{"formula": "Cd5Hg2Se2Te8Zn3", "sg": "Pm", "xc": "DFT (LDA)", "remark": "doubtful: it includes the strain energy of another functional's geometry", "energy of mixing from Cd4HgSeTe4 and Zn4HgSeTe4 in the R3m structure [meV/atom]": 10.52}